Computed values

With DFT (PBEsol), we obtain for the neutral V_Sr defect in SrAgGe3 in I4mm, no. 107 (supercell of 25 atoms) a density of electronic states g(E) within roughly 0.4 eV on either side of the Fermi level of 0.320 states/eV per atom.